vdW-DF2 gives CoTi2 (Fd-3m) a density of states within about 0.4 eV of the Fermi level of 1.321 states/eV per atom.

PBEsol gives a neutral Va_Ba center in IrBaNaH6 (F-43m) (simulation box of 72 atoms) a net spin moment of the cell of 2 μB and a largest spin moment on one atom of 0.235 μB.